DFT results

Compound, Symmetry, Case, Theory, Remark, Result
antimony telluride, -, "struck Te lattice atom, tetradymite structure, recoiling atom with 3 Sb bonds, 140-atom supercell, 0 K, at the r2SCAN+rVV10 lattice, PKA moving along [0.09 0.91 -1 0.08], 16° from the nearest bond, trajectory line 0.8 Å from the Sb atom 2.9 Å ahead", r2SCAN molecular dynamics, not checked against measurements, displacement threshold energy Ed for creating a stable defect of any kind 16.4 eV
gallium antimonide, "F4̄3m, No. 216", "struck Sb lattice atom, primary knock-on atom with 4 bonds to Ga, directed along [0.32 -0.48 1], 26° from head-on with a bonded neighbor, aimed 1.2 Å wide of the Ga atom 2.4 Å ahead, 144-atom system at 0 K", r2SCAN molecular dynamics, not checked against measurements, displacement threshold energy Ed for creating a stable defect of any kind 11.4 eV; minimum recoil energy to create a vacancy–interstitial pair of either the recoiling atom or another atom 11.4 eV